DFT results

a substrate-free HfO2 film with a thickness of 8 cation layers, cut parallel to the (110) plane of the polar Pca21 crystal (polar axis c, with 3 × (O replaced by NH) on each face per 36 Å² cell) was studied in r2SCAN on r2SCAN+rVV10 geometries (remark: not checked against measurements; sensitive to the arrangement of H), where its abs(E_vac(top face) − E_vac(bottom face)) equals 0.01 eV.
a free-standing (001) film of 6 cation layers cut from tetragonal (P42/nmc) ZrO2 (indexed on a 3.6 × 3.6 × 5.2 Å cell, with 4 H2O taken up on each face per 26 Å² cell) was studied in HSE06 on r2SCAN+rVV10 geometries (remark: not checked against measurements; it may have no barrier to the lower form; some molecules are loosely bound and turn easily; sensitive to the arrangement of H; only metastable), where its abs(E_vac(top face) − E_vac(bottom face)) equals 0.02 eV and its Δ(E_vac − E_VBM) relative to the bare film (bulk VBM, mean of the two faces) equals -0.60 eV.